Computed values

Crystal, Case, Theory, Remark, Energy above the polar orthorhombic phase (Pca2_1) [meV per formula unit]
monoclinic (P21/c) HfO2 with Ca on 3.12% of the cation sites and Nb on 6.25% of the cation sites, "stress-free, one quasi-random Hf29Nb2CaO64 cell", r2SCAN meta-GGA, not checked against measurements, -57.4
"vacancy-compensated P21/c ZrO2 with 6.25 cation% Al and 1.56% of the O sites empty (dopants filling adjacent cation layers in sequence, layer normal along c of the polar phase)", "no external stress, supercell composition Zr30Al2O63", GGA-PBEsol, not checked against measurements, -42.6
Si-doped monoclinic Hf0.25Zr0.75O2 (P21/c) with 6.25% of cation sites substituted, "zero pressure, one Zr23Hf7Si2O64 SQS", HSE06 on r2SCAN+rVV10 geometries, not checked against measurements; a more distorted form of the stress-free polar phase is lower, -65.1
"antipolar orthorhombic (Pbca) HfO2 with Y on 12.5% of the cation sites and compensating vacancies on 3.12% of the O sites, with the dopants clustered on neighbouring sites", "no external stress, supercell composition Hf28Y4O62", GGA-PBEsol, not checked against measurements, -13.3
antipolar orthorhombic (Pbca) HfO2 with Ca on 6.25% of the cation sites and W on 6.25% of the cation sites, "stress-free, one quasi-random Hf28Ca2W2O64 cell", r2SCAN meta-GGA, not checked against measurements, -13.3
monoclinic (P21/c) Hf0.25Zr0.75O2 with Ca on 6.25% of the cation sites and compensating vacancies on 3.12% of the O sites, "stress-free, one quasi-random Zr23Hf7Ca2O62 cell", DFT-LDA, not checked against measurements, -29.6
t-Hf0.5Zr0.5O2 (space group P42/nmc) with 3.12% of the anion sites occupied by Se, "zero pressure, one Hf16Zr16O62Se2 SQS", HSE06 on r2SCAN+rVV10 geometries, "the same calculation in r2SCAN+rVV10 missed its lab check; the tetragonal cell is distorted, and is tetragonal only on average", 20.3
"antipolar orthorhombic ZrO2 (space group 61, Pbca) with Al occupying 12.5% of cation sites and compensating vacancies on 3.12% of O sites, dopant layers filling adjacent cation planes in turn along the polar phase's b axis", "no external stress, supercell composition Zr28Al4O62", HSE06 on r2SCAN+rVV10 geometries, not checked against measurements; the polar phase is strongly distorted, 27.0